First-principles data

non-crystalline SiO₂, reaction Si-O + NH3 → Si-NH2 + H-O of one molecule with one Si-O bond, single reaction site picked for a low TS: breaking bond 1.63 Å, first shell of attacked Si 4 O, first shell of leaving O 2 Si, angle at leaving atom 143° by r2SCAN+rVV10 (remark: not checked against measurements; a learned potential made the glass; other bonds change too) => energy of the pre-reaction complex relative to the gas-phase molecule and the bare glass -0.62 eV
non-crystalline HfSiO₄, reaction Hf-O + H2O → Hf-OH + H-O of one molecule with one Hf-O bond, breaking one 2.1 Å bond, chosen for its low saddle-point energy, between an attacked Hf with 5 O ligands and a leaving O linking 3 Hf at 97° and 108° to the bond by r2SCAN+rVV10 (remark: not checked against measurements; a learned potential made the glass; the search is unsure in glasses with a metal) => energy of the pre-reaction complex relative to the gas-phase molecule and the bare glass -1.27 eV
non-crystalline Si₂N₂O, reaction Si-N + H2 → Si-H + H-N of one molecule with one Si-N bond, breaking one 1.77 Å bond, chosen for its low saddle-point energy, between an attacked Si with 4 N ligands and a leaving N linking 3 Si at 120° and 132° to the bond by r2SCAN on r2SCAN+rVV10 geometries (remark: not checked against measurements; a learned potential made the glass) => energy of the pre-reaction complex relative to the gas-phase molecule and the bare glass 0.65 eV
organosilica glass (SiCOH) with Si:CH3 = 3:2 (model composition Si₂₇C₁₈O₄₅H₅₄), reaction Si-CH3 + HF → Si-F + CH4 of one molecule with one Si-CH3 bond, one representative site, d(Si–C) = 1.84 Å, attacked Si bound to 3 O + 1 C, leaving C to 3 H + 1 Si, ∠Si–C–X = 110°, 111°, 111° by PBE0-D3(BJ) on r2SCAN+rVV10 geometries (remark: not checked against measurements; the glass is a bond-switching model) => energy of the pre-reaction complex relative to the gas-phase molecule and the bare glass -0.39 eV
BPSG oxide with atomic ratios B/Si = 3/14 and P/Si = 2/14 (simulation cell Si₂₈B₆P₄O₇₅), reaction P=O + NH3 → P(NH2)-OH of one molecule with one P=O bond, at one 1.45 Å bond picked for a low transition state, with the attacked P bonded to O at 1.45, O at 1.56, O at 1.57 and O at 1.58 Å, and the double bond's O to P at 1.45 Å, the 1st of 2 such by r2SCAN on r2SCAN+rVV10 geometries (remark: not checked against measurements; the glass is a bond-switching model) => energy of the pre-reaction complex relative to the gas-phase molecule and the bare glass -0.33 eV
a-SiCN:H with 39 at.% H (modeled as Si₃₆N₂₂C₂₈H₅₄), reaction Si-H + CH3OH → Si-OCH3 + H2 of one molecule with one Si-H bond, at a representative 1.49 Å Si–H bond, with the attacked Si coordinated by 1 H, 2 N and 1 C, and the leaving H by 1 Si by r2SCAN+rVV10 (remark: not checked against measurements; the glass is a bond-switching model) => energy of the pre-reaction complex relative to the gas-phase molecule and the bare glass -0.59 eV
non-crystalline silicon oxycarbide containing 9 atom % C but no H (simulation cell Si₄₂C₁₀O₆₄), reaction Si-O + H2 → Si-H + H-O of one molecule with one Si-O bond, representative scissile bond of 1.61 Å, attacked Si center 4-fold coordinated by O, departing O 2-fold by Si with a bond angle of 121° by PBE0-D3(BJ) on r2SCAN+rVV10 geometries (remark: not checked against measurements; the glass is a bond-switching model) => energy of the pre-reaction complex relative to the gas-phase molecule and the bare glass -0.16 eV
amorphous SiOₓ with x = 1.75 (modelled as Si40O70), reaction Si-O + HF → Si-F + H-O of one molecule with one Si-O bond, at one 1.63 Å bond picked for a low transition state, with the attacked Si bonded to 4 O, and the leaving O to 2 Si at an angle of 119° to the bond by rev-vdW-DF2 on r2SCAN+rVV10 geometries (remark: not checked against measurements; the glass is a bond-switching model) => energy of the pre-reaction complex relative to the gas-phase molecule and the bare glass -0.24 eV
organosilicate glass (SiCOH) with CH3/Si = 1/3 (Si₃₀C₁₀O₅₅H₃₀ model), reaction Si-CH3 + H2O → Si-OH + CH4 of one molecule with one Si-CH3 bond, at one 1.83 Å bond picked as typical, with the attacked Si bonded to O at 1.61, O at 1.62, O at 1.64 and C at 1.83 Å, and the leaving C to 3 H and 1 Si at angles of 110°, 111° and 112° to the bond by r2SCAN+rVV10 (remark: not checked against measurements; the glass is a bond-switching model) => energy of the pre-reaction complex relative to the gas-phase molecule and the bare glass -0.36 eV
FSG (SiOF) with 7 at.% F (modeled as Si₃₆F₈O₆₈), reaction Si-F + HBr → Si-Br + HF of one molecule with one Si-F bond, at one 1.58 Å Si–F bond selected for a low product energy, attacked Si coordinated by 1 F and 3 O, leaving F by 1 Si by r2SCAN on r2SCAN+rVV10 geometries (remark: not checked against measurements; the glass is a bond-switching model) => energy of the pre-reaction complex relative to the gas-phase molecule and the bare glass -0.18 eV
a-SiC:H with 42 at.% H (modeled as Si₄₀C₄₄H₆₀), reaction Si-Si + HCl → Si-Cl + H-Si of one molecule with one Si-Si bond, single site chosen for a low-energy TS: bond length 2.4 Å, Si under attack bound to 3 C and 1 Si, departing Si bound to 3 C and 1 Si with angles of 96°, 101° and 118° to that bond by rev-vdW-DF2 on r2SCAN+rVV10 geometries (remark: not checked against measurements; the glass is a bond-switching model) => energy of the pre-reaction complex relative to the gas-phase molecule and the bare glass -0.28 eV
P-doped silica glass (PSG, atomic P/Si = 1/8, Si₃₂P₄O₇₄ supercell), reaction P-O + H2 → P-H + H-O of one molecule with one P-O bond, representative scissile bond of 1.59 Å, attacked P center 4-fold coordinated by O, departing O 2-fold by P with a bond angle of 133° by PBE0-D3(BJ) on r2SCAN+rVV10 geometries (remark: not checked against measurements; the glass is a bond-switching model) => energy of the pre-reaction complex relative to the gas-phase molecule and the bare glass -0.10 eV
amorphous Si₂₈B₂₄N₅₄C₈H₁₀ cell representing SiBCN with 8 at.% H, reaction B-C + H2O → B-OH + H-C of one molecule with one B-C bond, local environment of one bond selected as typical: 1.61 Å long, 2 N and 1 C on the attacked B, 1 B and 3 Si on the outgoing C, whose other bonds lie at 102°, 110° and 132° to it by PBE0-D3(BJ) on r2SCAN+rVV10 geometries (remark: not checked against measurements; the glass is a bond-switching model; this glass's gap and easiest reactions may be those of defects) => energy of the pre-reaction complex relative to the gas-phase molecule and the bare glass -0.64 eV
amorphous SiN:H containing 20 at.% hydrogen (modeled as Si₄₄N₆₂H₂₆), reaction Si-H + CH3OH → Si-OCH3 + H2 of one molecule with one Si-H bond, attack at a single representative 1.47 Å bond, on a four-coordinate Si with H at 1.47 Å and N at 1.69, 1.70 and 1.71 Å, departing H bound to 1 Si by r2SCAN on r2SCAN+rVV10 geometries (remark: not checked against measurements; the glass is a bond-switching model) => energy of the pre-reaction complex relative to the gas-phase molecule and the bare glass -0.54 eV
borosilicate glass with an atomic ratio B:Si = 4:15 (modeled as Si₃₀B₈O₇₂), reaction B-O + HF → B-F + H-O of one molecule with one B-O bond, B–O scission at a site chosen as representative, 1.36 Å bond, target B bound to 3 O, leaving-group O shared by 1 B and 1 Si with a bridging angle of 143° by rev-vdW-DF2 on r2SCAN+rVV10 geometries (remark: not checked against measurements; the glass is a bond-switching model) => energy of the pre-reaction complex relative to the gas-phase molecule and the bare glass -0.34 eV
H₁₂Si₁₀₈ model of a-Si:H with 10% H, reaction Si-H + H2O → Si-OH + H2 of one molecule with one Si-H bond, at one 1.5 Å bond picked for a low transition state, with the attacked Si bonded to H at 1.50, Si at 2.32, Si at 2.37 and Si at 2.38 Å, and the leaving H to 1 Si by r2SCAN on r2SCAN+rVV10 geometries (remark: not checked against measurements; a learned potential made the glass; other bonds change too; some cells of the glass have a lower form) => energy of the pre-reaction complex relative to the gas-phase molecule and the bare glass -0.35 eV
organosilicate glass (SiCOH) with one methyl group to each Si (modelled as Si22C22O33H66), reaction Si-CH3 + HCl → Si-Cl + CH4 of one molecule with one Si-CH3 bond, at one 1.84 Å bond picked as typical, with the attacked Si bonded to 3 O and 1 C, and the leaving C to 3 H and 1 Si at angles of 109°, 112° and 112° to the bond by rev-vdW-DF2 on r2SCAN+rVV10 geometries (remark: not checked against measurements; the glass is a bond-switching model) => energy of the pre-reaction complex relative to the gas-phase molecule and the bare glass -0.49 eV
organosilicate glass (SiCOH) with CH2 as a quarter of its bridges (modelled as Si32C16O48H32), reaction Si-C + H2O → Si-OH + H-C of one molecule with one Si-C bond, at one 1.87 Å bond picked as typical, with the attacked Si bonded to 2 O and 2 C, and the leaving C to 2 H and 2 Si at angles of 108°, 108° and 120° to the bond by rev-vdW-DF2 on r2SCAN+rVV10 geometries (remark: not checked against measurements; the glass is a bond-switching model) => energy of the pre-reaction complex relative to the gas-phase molecule and the bare glass -0.35 eV
a-SiCN:H with 21 at.% H (modeled as Si₄₆N₃₂C₂₆H₂₈), reaction Si-C + NH3 → Si-NH2 + H-C of one molecule with one Si-C bond, at one 1.92 Å bond picked for a low transition state, with the attacked Si bonded to 1 H, 1 N and 2 C, and the leaving C to 1 H and 3 Si at angles of 97°, 112° and 133° to the bond by PBE0-D3(BJ) on r2SCAN+rVV10 geometries (remark: not checked against measurements; the glass is a bond-switching model; this glass's gap and easiest reactions may be those of defects) => energy of the pre-reaction complex relative to the gas-phase molecule and the bare glass -0.58 eV
silicon-rich hydrogenated amorphous silicon nitride (SiN:H) with 13% H (modelled as Si52N56H16), reaction Si-N + NH3 → Si-NH2 + H-N of one molecule with one Si-N bond, at one 1.78 Å bond picked as typical, with the attacked Si bonded to 3 N and 1 Si, and the leaving N to 3 Si at angles of 116° and 122° to the bond by r2SCAN on r2SCAN+rVV10 geometries (remark: not checked against measurements; the glass is a bond-switching model) => energy of the pre-reaction complex relative to the gas-phase molecule and the bare glass -0.36 eV
amorphous SiOCN with 11% H (modelled as Si40O40N18C10H14), reaction Si-O + NH3 → Si-NH2 + H-O of one molecule with one Si-O bond, at one 1.63 Å bond picked as typical, with the attacked Si bonded to 1 O, 2 N and 1 C, and the leaving O to 2 Si at an angle of 114° to the bond by r2SCAN+rVV10 (remark: not checked against measurements; the glass is a bond-switching model) => energy of the pre-reaction complex relative to the gas-phase molecule and the bare glass -0.74 eV
amorphous SiO2 with one OH group to six Si (modelled as Si36O75H6), reaction Si-OH + HCl → Si-Cl + H2O of one molecule with one Si-OH bond, at one 1.62 Å bond picked as typical, with the attacked Si bonded to 4 O, and the leaving O to 1 H and 1 Si at an angle of 114° to the bond by PBE0-D3(BJ) on r2SCAN+rVV10 geometries (remark: not checked against measurements; the glass is a bond-switching model) => energy of the pre-reaction complex relative to the gas-phase molecule and the bare glass -0.47 eV
non-crystalline Zn₂SiO₄, reaction Zn-O + H2O → Zn-OH + H-O of one molecule with one Zn-O bond, site: one bond selected for low TS energy, length: 1.93 Å, attacked Zn neighbours: 4 O, leaving O neighbours: 1 Si + 2 Zn, angles to the bond at O: 107°, 117° by r2SCAN on r2SCAN+rVV10 geometries (remark: not checked against measurements; a learned potential made the glass; other bonds change too; the search is unsure in glasses with a metal) => energy of the pre-reaction complex relative to the gas-phase molecule and the bare glass -0.85 eV
non-crystalline ZrO₂, reaction Zr-O + H2O → Zr-OH + H-O of one molecule with one Zr-O bond, single reaction site picked for a low TS: breaking bond 2.01 Å, first shell of attacked Zr 7 O, first shell of leaving O 2 Zr, angle at leaving atom 150° by r2SCAN on r2SCAN+rVV10 geometries (remark: not checked against measurements; a learned potential made the glass; other bonds change too; the search is unsure in glasses with a metal) => energy of the pre-reaction complex relative to the gas-phase molecule and the bare glass -0.23 eV
non-crystalline TiO₂, reaction Ti-O + H2 → Ti-H + H-O of one molecule with one Ti-O bond, one typical site: 2.22 Å bond, attacked Ti with 6 O neighbors, leaving O with 4 Ti neighbors, angles to the bond 101°, 109° and 141° by r2SCAN on r2SCAN+rVV10 geometries (remark: not checked against measurements; a learned potential made the glass; the search is unsure in glasses with a metal; includes a lasting rearrangement of the glass) => energy of the pre-reaction complex relative to the gas-phase molecule and the bare glass 0.33 eV
non-crystalline Hf₂Si₂O₅N₂, reaction Hf-O + H2O → Hf-OH + H-O of one molecule with one Hf-O bond, at one 1.89 Å bond picked as typical, with the attacked Hf bonded to 3 O and 2 N, and the leaving O to 1 Si and 1 Hf at an angle of 157° to the bond by rev-vdW-DF2 on r2SCAN+rVV10 geometries (remark: not checked against measurements; a learned potential made the glass; the search is unsure in glasses with a metal) => energy of the pre-reaction complex relative to the gas-phase molecule and the bare glass -0.37 eV
non-crystalline TiSi₂O₆, reaction Ti-O + H2O → Ti-OH + H-O of one molecule with one Ti-O bond, single reaction site chosen for low ETS and low E_product, 2.18 Å bond, first shell of attacked Ti: 6 O, of leaving O: 3 Ti, θ at O = 92° and 98° relative to the bond by r2SCAN on r2SCAN+rVV10 geometries (remark: not checked against measurements; a learned potential made the glass; other bonds change too; the search is unsure in glasses with a metal) => energy of the pre-reaction complex relative to the gas-phase molecule and the bare glass -0.88 eV